First-principles data

Q: What does WC give for AlInO3 (Pm-3m) (on the lattice of LaAlO3)?
A: The density of states within about 0.2 eV of the Fermi level is 0.346 states/eV per atom.